Computed values

Compound, Space group, Theory, Result, lab value
Tl₃VO₄, "P3̄, trigonal", r2SCAN+rVV10, theoretical density 7.67 g/cm^3; decomposition energy (negative if stable) -29 meV/atom; cohesion energy 4.61 eV per atom, -
Rb2PtSb2, Cmcm, r2SCAN+rVV10, theoretical density 5.80 g/cm^3; decomposition energy (negative if stable) -7 meV/atom; cohesion energy 3.23 eV per atom, -
KF₃, "P4/mbm, tetragonal", r2SCAN, theoretical density 2.55 g/cm^3; decomposition energy (negative if stable) 23 meV/atom; cohesion energy 2.42 eV per atom, -
MgPt₂ZnSn₂, "I4̄2d, tetragonal", r2SCAN+rVV10, theoretical density 9.96 g/cm^3; decomposition energy (negative if stable) 15 meV/atom; cohesion energy 4.38 eV per atom; D(EF) 0.37 per eV per atom, -
LiNO3·H2O, Imm2, vdW-DF3-opt2, theoretical density 1.93 g/cm^3; decomposition energy (negative if stable) 42 meV/atom, -
YCo₃B₂, "P6/mmm, hexagonal", r2SCAN, theoretical density 7.42 g/cm^3; decomposition energy (negative if stable) 34 meV/atom; cohesion energy 5.52 eV per atom; D(EF) 0.32 per eV per atom, -
Lu₃ThSn₂C₂, "P3m1, trigonal", PBEsol, theoretical density 10.12 g/cm^3; D(EF) 0.39 per eV per atom, -
Li3LuAs2, P-3m1, r2SCAN, theoretical density 5.70 g/cm^3; decomposition energy (negative if stable) 4 meV/atom; cohesion energy 3.58 eV per atom, -
Zn₅Sb₂Br₄, "C2, monoclinic", r2SCAN+rVV10, theoretical density 4.24 g/cm^3; cohesion energy 2.30 eV per atom, -
LiHfSe₂, "R3̄m, rhombohedral", r2SCAN+rVV10, theoretical density 7.30 g/cm^3; decomposition energy (negative if stable) 40 meV/atom; cohesion energy 4.88 eV per atom; D(EF) 0.33 per eV per atom, -
YMgSn, "Pnma, orthorhombic", r2SCAN, theoretical density 5.06 g/cm^3; decomposition energy (negative if stable) 41 meV/atom; cohesion energy 3.67 eV per atom; D(EF) 0.46 per eV per atom, -
K2NbO3(OH), P2/c, r2SCAN, theoretical density 3.65 g/cm^3; cohesion energy 5.00 eV per atom, -
AgCd(NO₂)₃, "R3, rhombohedral", r2SCAN, theoretical density 2.74 g/cm^3; cohesion energy 3.52 eV per atom, -
Ag₃BO₃-II, "R3̄c, rhombohedral", r2SCAN, theoretical density 6.31 g/cm^3; decomposition energy (negative if stable) 6 meV/atom; cohesion energy 4.35 eV per atom, -
BiAlO3, Amm2, r2SCAN, theoretical density 8.44 g/cm^3; cohesion energy 5.12 eV per atom, "BiAlO3 (perovskite, R3c): density 8.201 g/cm³ (from unit-cell volume)"
YPdGa, "Pnma, orthorhombic", PBE, theoretical density 7.36 g/cm^3; decomposition energy (negative if stable) -62 meV/atom; cohesion energy 4.41 eV per atom; D(EF) 0.62 per eV per atom, -